DFT results

formula & space group & theory & worst-axis ρ0λ [×10⁻¹⁶ Ω m²] \\
\hline
Ca2Pd4P3 & I-4m2, #119 & r²SCAN & 50.3 \\
YPd2Ag3 & P6/mmm, #191 & r²SCAN & 18.4 \\
ZrPdZn11 & C2/m & r²SCAN & 19.1 \\
CaZn2Ge2 & C2/m, #12 & r²SCAN & 91.9 \\
SrRu2Ga3 & Cmcm, #63 & r²SCAN & 33.0 \\
La5Au4In & P4/mmm, #123 & r²SCAN & 17.1 \\
LaCu3Si & I4mm, #107 & r²SCAN & 13.5 \\
NH4Te2·NH3 & P1, #1 & r2SCAN+rVV10 & 487 \\